PBEsol gives Ba3PdO4 (space group I4/mmm) (remark: doubtful) an electron band mass of 0.55 m_0. r2SCAN gives FeCaOS (space group P21, monoclinic) an E_f of -1.91 eV per atom. HSE06 gives AuLaSeTe (space group R-3m, rhombohedral) an E_f of -1.32 eV per atom. HSE06 predicts that B4P3Sb (space group Amm2, orthorhombic) (uniaxial strain ∥ [001]: -0.75%) has a computed smallest direct gap of 1.189 eV. rev-vdW-DF2 gives AuNb7 (space group P4/mmm, tetragonal) a mean atomic volume of 18.0 Å^3/atom. r2SCAN gives Ga4InMgS8 (space group F-43m, cubic) (uniaxial strain ∥ [111]: -1%) a cell parameter a of 10.38 Å, a mass density of 4.003 g/cm3, an average nearest-neighbor distance of 2.450 Å, a minimum distance from Ga to its nearest neighbors of 2.457 Å, a maximum distance from Ga to its first-shell neighbors of 2.522 Å and an average transverse strain of 0.285 %. HSE06 predicts that In2Cs3I5 (space group C2/m, monoclinic) has a mass density of 3.980 g/cm3, an average nearest-neighbor distance of 3.641 Å, a cell parameter a of 17.58 Å, a unit-cell parameter b of 5.311 Å, a unit-cell parameter c of 12.95 Å and a β (conventional cell) of 119.4 deg. LDA predicts that Nb3Mo2N5 (space group P-6m2, hexagonal) has a DOS within ~0.2 eV of E_F of 0.414 states/eV per atom. r2SCAN predicts that cadmium tin arsenide (CdSnAs2) (space group P-4m2, tetragonal) has a computed band gap E_g of 0.00 eV. In experiments on CdSnAs2 (chalcopyrite, I-42d), the band gap is 0.26 eV (298 K). PBEsol predicts that Ni2YbSi2 (space group I4/mmm, tetragonal) ((100) in-plane biaxial strain of -1.5%) has a lowest zone-center optical phonon frequency (negative if imaginary) of 135.5 1/cm. r2SCAN gives InCuNi2 (space group I4/mmm, tetragonal) a lowest zone-center optical phonon frequency (negative if imaginary) of 146.8 1/cm, an e-ph resistivity at 300 K (I ∥ ab) of 6.276 micro-ohm cm, a ρ_ph(300 K) along c of 2.937 micro-ohm cm, an e-ph coupling constant of 0.134 and an electron mean free path (EMFP) at 300 K of 23.16 nm. r2SCAN gives titanium disilicide (TiSi2) (space group Cmcm, orthorhombic) (constrained to the ZrSi2 lattice) an average nearest-neighbor distance of 2.587 Å and an average nearest-neighbor distance at the 10-coordinate Ti site of 2.815 Å.